Computed values

formula	symmetry	theory	result
N₂H₁₀In₂B₂P₄O₁₈	P1̄	r2SCAN	elastic stiffness C45 -1.5 GPa; elastic stiffness C46 -10.2 GPa; elastic stiffness C56 -2.0 GPa
InNiEr	P6̄2m	r2SCAN	zz component of the In electric-field-gradient tensor in its principal axis system -4.22 ×10²¹ V/m²; ηQ(In) 0.60; In NQCC (absolute value) 78.7 MHz; frequency of the uppermost In NQR line 12.7 MHz